{"formula": "ordered Mg0.5Cd0.5Te", "sg": "R3m, #160", "case": "(11-20) facet, 4.6 Å thick film", "xc": "DFT-PBE", "calculated E_g^dir [eV]": 2.351}
{"formula": "TiSnSe4 (titanium tin selenide)", "sg": "P-3m1, #164", "case": "V_Sn^{0} center, supercell of 24 atoms", "xc": "DFT (LDA)", "DOS within ~0.4 eV of E_F [states/eV per atom]": 0.352}
{"formula": "wurtzite zinc selenide", "sg": "P63mc, #186", "case": "(10-10) facet, 3.5 Å thick film", "xc": "DFT (LDA)", "remark": "doubtful: it includes the strain energy of another functional's geometry", "surface energy γ [J/m²]": 0.40, "lab value": "ZnSe (F-43m): surface energy = 0.6 J/m² ((110) face, fracture energy, fracture experiments)"}
{"formula": "intermetallic NbCd3", "sg": "Pm-3m, #221", "xc": "BLYP", "DOS within ~0.2 eV of E_F [states/eV per atom]": 0.426, "average Fermi velocity [10⁵ m/s]": 4.754}